DFT results

Within HSE06, an isolated sheet of zirconium diselenide is found to have an E$_{vac}$ − E$_{CBM}$ of 4.99 eV. α-germanium (001) (H-terminated 5.8 Å slab) was studied in LDA, where its E$_{vac}$ − E$_{CBM}$ equals 3.34 eV. An isolated sheet of 1T-hafnium disulfide (P-3m1) (2-layer stack) was studied in rVV10, where its E$_{vac}$ − E$_{CBM}$ equals 5.25 eV. Within r2SCAN, the (100) surface of Cd4ZnTe5 (Imm2) (9.2 Å film) is found to have an E$_{vac}$ − E$_{CBM}$ of 3.72 eV. Within vdW-DF-cx, the (010) surface of GeSiO4 (Cmmm) (12.4 Å film) is found to have an E$_{vac}$ − E$_{CBM}$ of 5.98 eV. A sheet of InGaS2 (R3m) (1 layer) was studied in PBE0@PBE (remark: doubtful), where its E$_{vac}$ − E$_{CBM}$ equals 3.53 eV. An isolated sheet of hexagonal Ga$_{2}$SeS (P6$_{3}$mc) (2-layer stack) was studied in HSE06@PBE (remark: doubtful), where its E$_{vac}$ − E$_{CBM}$ equals 3.35 eV. An isolated sheet of molybdenum ditelluride was studied in HSE06, where its E$_{vac}$ − E$_{CBM}$ equals 3.67 eV.